* SrMg2Ag9 (space group R-3m): optPBE-vdW density of states within about 0.4 eV of the Fermi energy 0.332 states/eV per atom